First-principles data

α-dialuminum trisulfide, spin polarisation off; DFT-HSE06; enthalpy of formation: -1.2 eV/atom [observed: Al2S3 (P61): formation enthalpy = -172.9 kcal/mol, or -1.5 eV/atom (298 K, combustion microbomb calorimetry)]
TlInF4 in P2_1/m; r2SCAN+rVV10; enthalpy of formation: -2.6 eV/atom
Ba7Sr16CdFe16N32 in P1; DFT-r2SCAN; enthalpy of formation: -0.6 eV/atom
CaYNi4Si4 in Cmmm; DFT-r2SCAN; enthalpy of formation: -0.8 eV/atom
Na2BaGeSb2(PO4)6 in C2/m; DFT-r2SCAN; enthalpy of formation: -2.3 eV/atom
trizirconium tetranitride in Cmmm; DFT-r2SCAN; enthalpy of formation: -1.6 eV/atom
LiV4O10 in C2/m; DFT-r2SCAN; enthalpy of formation: -2.5 eV/atom
MnAsO4 in P21/c; DFT-r2SCAN; enthalpy of formation: -1.6 eV/atom
Ba16LaCu7NbTe7O48 in Cmmm; r2SCAN+U; enthalpy of formation: -2.2 eV/atom
Ca5Al6V4O24 in I4_122; DFT-HSE06; enthalpy of formation: -2.9 eV/atom
Cs2Li2SeS in P4/nmm; DFT-HSE06; enthalpy of formation: -1.3 eV/atom
LaYSiPoO4 in Pbcm; DFT-r2SCAN; enthalpy of formation: -3.1 eV/atom
Hf5Ge2N4 in R-3m; DFT-r2SCAN; enthalpy of formation: -1.4 eV/atom
Ni4IrPd3 in P4/mmm; DFT-r2SCAN; enthalpy of formation: 0.1 eV/atom
Ca6BeZn14Sb14 in P3, no spin; HSEsol; enthalpy of formation: -0.4 eV/atom
Sr3AlHfTaO9 in P3m1; DFT-r2SCAN; enthalpy of formation: -3.4 eV/atom
Mg4HfPd4Al in Cmmm; DFT-r2SCAN; enthalpy of formation: -0.7 eV/atom
SnTa3S6 in P63/mcm; DFT-r2SCAN; enthalpy of formation: -1.1 eV/atom
Li3Ba2AgTe4 in P-3m1; r2SCAN+rVV10; enthalpy of formation: -1.4 eV/atom
Sr2ZnTaO5F in Pc; r2SCAN+rVV10; enthalpy of formation: -3.1 eV/atom
ScHf2In2N2 in P-3m1, spin polarisation off; DFT-r2SCAN; enthalpy of formation: -1.3 eV/atom
VCoP in P-62m; DFT-r2SCAN; enthalpy of formation: -0.8 eV/atom
CsLiB2C14 in Amm2; DFT-PBEsol; enthalpy of formation: -0.1 eV/atom
Ti3Cu2CdGa6 in P4/mmm; r2SCAN+rVV10; enthalpy of formation: -0.4 eV/atom